DFT results

HSE06 predicts that rhombohedral Ti₂GaN (R-3m, #166) (shear strain of +2.25% between the [1-100] and [0001] directions) has an electronic DOS in a window of about ±0.2 eV centered on the Fermi energy of 0.290 states/eV per atom, a mean magnitude of the group velocity on the Fermi surface of 4.320 10⁵ m/s, a strain energy of 2.105 meV atom⁻¹ and a shear stress σs of 2.362 GPa.

r2SCAN gives hexagonal TaW₂NbP₄ (P-6m2, #187) an electronic DOS in a window of about ±0.2 eV centered on the Fermi energy of 0.429 states/eV per atom.

r2SCAN+SOC predicts that Sc2N (P63mc) has an electronic DOS in a window of about ±0.2 eV centered on the Fermi energy of 0.706 states/eV per atom.

PBEsol predicts that orthorhombic Nb₅Ni (Cmmm, #65) has an electronic DOS in a window of about ±0.2 eV centered on the Fermi energy of 0.981 states/eV per atom.